First-principles data

a-Ga2O3, one He atom, at the bottleneck of one simulation cell, within a ring of 5 Ga and 5 O, centered 1.43 Å from the nearest atom of the unperturbed glass, shortest contact He···O 2.12 Å
functional: transition-state theory on r2SCAN+rVV10
remark: not checked against measurements; a learned potential made the glass; bonds of the glass change; uncertain by an order of magnitude or more; a real film may be far more permeable
log₁₀ gas permeability in mol·m/(m²·s·Pa), that cell, dilute limit, 25 °C: -40.5
log₁₀ gas permeability in mol·m/(m²·s·Pa), that cell, dilute limit, 200 °C: -30.5
log₁₀ gas permeability in mol·m/(m²·s·Pa), that cell, dilute limit, 400 °C: -25.4

a-SiO2 with a low mass density, one HF molecule, at the bottleneck of one simulation cell, within a ring of 9 Si and 9 O, centered 2.56 Å from the nearest atom of the unperturbed glass, shortest contact H···O 2.08 Å
functional: transition-state theory on r2SCAN+rVV10
remark: not checked against measurements; the glass is a bond-switching model; may hold only below about 10^4 Pa; a lower path may be missing; uncertain by an order of magnitude or more; a real film may be far more permeable
log₁₀ gas permeability in mol·m/(m²·s·Pa), that cell, dilute limit, 25 °C: -10.9

non-crystalline SiCN hydrogenated to 21 at.% H (cell formula Si46N32C26H28), one HF molecule, in the limiting constriction of one cell, whose centre lies 1.75 Å from the nearest atom of the undistorted network, shortest contact 1.82 Å for F···H
functional: transition-state theory on r2SCAN+rVV10
remark: not checked against measurements; the glass is a bond-switching model; for the intact gas, which may also react with the glass; the gas reacts beyond the saddle; one of the path's saddles is unconfirmed, so the barrier may be too low; uncertain by an order of magnitude or more; a real film may be far more permeable
log₁₀ gas permeability in mol·m/(m²·s·Pa), that cell, dilute limit, 200 °C: -18.6
log₁₀ gas permeability in mol·m/(m²·s·Pa), that cell, dilute limit, 400 °C: -17.4

amorphous Si4O5N2, one HF molecule, at one cell's bottleneck, in a ring of 8 Si, 1 N and 7 O atoms, centred 2.34 Å from the nearest atom of the undisturbed glass, closest contact H to O 1.80 Å
functional: transition-state theory on r2SCAN+rVV10
remark: not checked against measurements; a learned potential made the glass; for the intact gas, which may also react with the glass; one of the path's saddles is unconfirmed, so the barrier may be too low; the top is approximate, as no saddle converged; uncertain by an order of magnitude or more; a real film may be far more permeable
log₁₀ gas permeability in mol·m/(m²·s·Pa), that cell, dilute limit, 200 °C: -14.9
log₁₀ gas permeability in mol·m/(m²·s·Pa), that cell, dilute limit, 400 °C: -14.8
log₁₀ gas permeability in mol·m/(m²·s·Pa), that cell, dilute limit, 900 °C: -14.6